Simulation summary

Formula & Space group & Case & Functional & Remark & Result & lab value \\
\hline
2H-TaS$_2$ & P6$_3$/mmc & - & rVV10 & - & DOS near E$_F$ (about ±0.4 eV) 0.654 states/eV per atom & - \\
Ir2Sn2SeS & P-1 & 4 + 4 superlattice & PET-OMat-S (machine-learned potential) & - & bulk modulus K 118 GPa & - \\
tetragonal Ca$_2$LuGeN & P4/mmm & - & WC & - & calculated electronic band gap 0.00 eV & - \\
rhombohedral AgAuC$_2$O$_6$ & R32 & 2/2 superlattice & MS-B86bl & doubtful: it includes the strain energy of another functional's geometry & formation energy from the elements -0.54 eV per atom & - \\
tetragonal Ti$_2$CuAl$_2$ & I4mm & - & MACE-MPA-0 (machine-learned potential) & - & formation energy from the elements -0.35 eV per atom & - \\
chalcopyrite CuBSe$_2$ & - & - & LDA & - & atomic volume 16.1 Å³/atom & - \\
tetragonal Zr$_2$TaSb & P4/mmm & - & OFR2 & - & DOS near E$_F$ (about ±0.4 eV) 0.642 states/eV per atom & - \\
monoclinic La$_2$Se$_3$ & P2$_1$/m & - & GW (G0W0 from r2SCAN) & - & calculated electronic band gap 1.50 eV & La2Se3 (I-43d): band gap = 2.3 eV \\
tetragonal Rb$_2$MnBr$_4$ & I4/mmm & - & MGGAC & not the ground state & maximum local spin moment 4.577 μ_B & - \\
HfBiTe & - & sheet, two layers, parallel, Te over Hf & N12-SX & doubtful & vacuum work function 4.45 eV & - \\
trigonal FrKAu$_2$Te$_2$ & P$\bar{3}$m1 & - & PET-MAD-S 1.6 (machine-learned potential) & - & bulk modulus K 32 GPa & - \\
orthorhombic Ti$_2$AgAu & Pmm2 & 1/1 superlattice & HSE06 & - & formation energy from the elements -0.21 eV per atom & - \\
tetragonal MnCu$_4$ZnInGa & P4/mmm & 1/1 superlattice & r²SCAN & - & DOS near E$_F$ (about ±0.4 eV) 0.302 states/eV per atom; spin polarisation in the vicinity of the Fermi level -19.23 %; maximum local spin moment 3.805 μ_B & - \\
YNi2Sb & P63/mmc & - & PBEsol & - & formation energy from the elements -0.63 eV per atom & - \\
hexagonal Hf$_3$Zr$_3$GeBi$_2$ & P$\bar{6}$ & 1/1 superlattice & PET-MAD-S 1.6 (machine-learned potential) & - & formation energy from the elements -0.37 eV per atom & - \\
tetragonal LaAgIn$_3$ & I4mm & - & PBEsol & - & formation energy from the elements -0.40 eV per atom & - \\